Simulation summary

formula  symmetry  case  functional  remark  computed band gap [eV]  measured
δ-Er2S3  P2_1/m  r2SCAN-optimized structure  HSE06  4f levels left out  2.3  band gap 2.58 eV (monoclinic, single crystal)
perovskite LaRhO3  -  -  LAK  -  1.0  band gap 1.35 eV
corundum-type Co4Nb2O9  -  -  r²SCANh  -  2.5  -
rhombohedral Tl2O  R-3m  -  vdW-DF3-opt2  -  0.5  -